Computed values

| Crystal | Space group | System | Theory | Remark | Theoretical largest spacing between adjacent energy levels near the Fermi level [eV] | Theoretical energy separation between the highest filled and lowest empty states [eV] | net spin magnetic moment per cell [μ_B] | Highest spin moment of any atom [μ_B] |
|---|---|---|---|---|---|---|---|---|
| CsRbHOCl | Cm | neutral H vacancy, 30-atom cell | HSE06 | doubtful: the cell isn't fully relaxed | 3.413 | 3.413 | 1 | 0.940 |